DFT results

Compound; Symmetry; System; Method; Result
NiAl2; Fm-3m; at the lattice parameters of PdAl2; DFT-LDA; "density of electronic states g(E) within roughly 0.2 eV on either side of the Fermi level 0.466 states/eV per atom; avg. Fermi velocity v_F 8.661 10⁵ m/s; maximum spin magnetic moment on a single atom 0.000 Bohr magnetons; Hill-averaged Poisson ratio 0.229; polycrystalline longitudinal elastic wave velocity v_l 5.761 km/s; transverse wave speed c_T in a polycrystalline solid 3.416 km/s"
Co4PtAl5; P4/mmm; -; r2SCAN+rVV10; density of electronic states g(E) within roughly 0.2 eV on either side of the Fermi level 0.296 states/eV per atom
Ta8V; I4/mmm; -; SG4; density of electronic states g(E) within roughly 0.2 eV on either side of the Fermi level 1.399 states/eV per atom
HfTa; Pm-3m; (001) in-plane biaxial strain of -0.75%; HSEsol; "density of electronic states g(E) within roughly 0.2 eV on either side of the Fermi level 1.582 states/eV per atom; avg. Fermi velocity v_F 4.792 10⁵ m/s; strain energy -2.457 meV/atom; mean in-plane stress (negative in compression) 0.911 GPa"